Computed values

Task: estimate the r2SCAN+D3(BJ)-ATM result for Ca3Ag2F8 (space group #10).
Answer: calculated direct band gap 2.780 eV

Task: estimate the r2SCAN+SOC result for a neutral vanadium antisite on the Ru site (site 1 of 3) in V2Ru3Ir3 (space group #6) (calculated in a cell of 32 atoms).
Answer: mean density of states in a window of roughly ±0.4 eV centred on EF 0.865 states/eV per atom

Task: estimate the GGA-PBEsol result for Na2InGaS4 (space group #82).
Answer: elastic Debye temperature θD 212.2 K

Task: estimate the r²SCAN result for CePt (space group #63).
Answer: mean density of states in a window of roughly ±0.2 eV centred on EF 2.568 states/eV per atom, average band velocity magnitude at EF 1.588 10⁵ m/s, degree of spin polarisation around EF 68.35 % and highest spin magnetic moment among all atomic sites 0.725 Bohr magnetons

Task: estimate the SevenNet-0 (machine-learned potential) result for a (100) slab of YMnNiGe2 (space group #119) (6.0 Å thick film).
Answer: surface energy γ 1.2 J m-2

Task: estimate the MACE-MPA-0 (machine-learned potential) result for ZrTiGe (space group #46).
Answer: atomic volume 18 A^3/atom

Task: estimate the r²SCAN result for a Fe-for-Nb substitution in pyrochlore calcium pyroniobate (1/8 substitution).
Answer: M_tot per cell 3 Bohr magnetons and highest spin magnetic moment among all atomic sites 2.412 Bohr magnetons

Q: What does r²SCAN give for Cl substituting for O (2-fold site) in Ba3CaGe2O8 (space group P-3m1) (1 in 16)?
A: The M_tot per cell is 1.001 Bohr magnetons and the highest spin magnetic moment among all atomic sites is 0.300 Bohr magnetons.

Q: What does LDA give for a neutral Ir vacancy in NbFeIrAl (space group #216) (calculated in a cell of 32 atoms)?
A: The mean density of states in a window of roughly ±0.4 eV centred on EF is 0.631 states/eV per atom, the degree of spin polarisation around EF is 42.49 %, the M_tot per cell is 4.521 Bohr magnetons and the highest spin magnetic moment among all atomic sites is 1.218 Bohr magnetons.

Task: estimate the AM05 result for a neutral Cu vacancy in Pt2CuAl2 (space group #127) (calculated in a cell of 30 atoms).
Answer: mean density of states in a window of roughly ±0.4 eV centred on EF 0.246 states/eV per atom

Q: What does r²SCAN give for the (110) surface of MgVCo2 (space group P4/mmm) (6.1 Å film) (remark: doubtful)?
A: The work function Φ is 4.4 eV.

Task: estimate the r²SCAN result for Cs2Ru4As3P (space group #38).
Answer: atomic volume 24 A^3/atom

Task: estimate the HSE06 result for a (11-20) slab of KAcSeTe (space group #160) (7.0 Å thick film).
Answer: surface energy γ 0.6 J m-2

Task: estimate the r²SCAN result for a (11-20) slab of CoNi3 (space group #187) (7.4 Å thick film).
Answer: mean density of states in a window of roughly ±0.2 eV centred on EF 0.940 states/eV per atom, degree of spin polarisation around EF -65.89 % and highest spin magnetic moment among all atomic sites 2.118 Bohr magnetons

Q: What does r²SCAN give for a Ga-for-Nb substitution in NbS (niobium(II) sulfide) (space group #156) (1/18 substitution)?
A: The a-axis length is 3.307 Å, the cell length c is 3.337 Å, the average nearest-neighbor distance at the 6-coordinate dopant site is 2.577 Å and the volumetric strain based on volume per atom is 1.119 %.

Q: What does r²SCAN give for a neutral Tl vacancy in NaTlCdTe2 (space group #12) (calculated in a cell of 30 atoms)?
A: The average nearest-neighbor outward relaxation at the defect site is -0.071 Å and the maximum atomic displacement in the host lattice is 0.257 Å.

Task: estimate the r²SCAN result for Ru5Ni3 (space group #187).
Answer: formation energy from the elements 0.1 eV per atom

Task: estimate the GGA-PBEsol result for a neutral Hg vacancy in Hg2WO4 (mercury(I) tungstate) (space group #15) (calculated in a cell of 28 atoms) (remark: doubtful: the result may have an error that comes from the set-up or the analysis).
Answer: average nearest-neighbor outward relaxation at the defect site -0.005 Å

Q: What does r²SCAN give for Ga5N2P2As (space group #44)?
A: The formation energy from the elements is -0.3 eV per atom.

Q: What does rev-vdW-DF2 give for a neutral S vacancy (site 1 of 4) in GeSb4S7 (space group P-3m1) (36-atom cell, from the pure elements)?
A: The formation enthalpy is 1.5 eV.

Q: What does MACE-MPA-0 (machine-learned potential) give for a (110) slab of KLiZnO2 (space group #12) (9.4 Å thick film)?
A: The surface energy γ is 0.8 J m-2.

Task: estimate the GGA-PBEsol result for the (100) surface of Pt2CuGa (space group I4/mmm) (4.0 Å film).
Answer: work function Φ 5.1 eV

Q: What does GGA-PBEsol give for Pd2Cu2InSn (space group #107)?
A: The frequency of the lowest Γ-point optical mode (negative values denote imaginary frequencies) is 71.46 cm⁻¹.

Task: estimate the PET-MAD-S 1.6 (machine-learned potential) result for a neutral Si antisite on the Sn site (site 1 of 2) in Si5GeSn4 (space group #119) (pure-element reservoirs, 30-atom supercell).
Answer: formation enthalpy -0.2 eV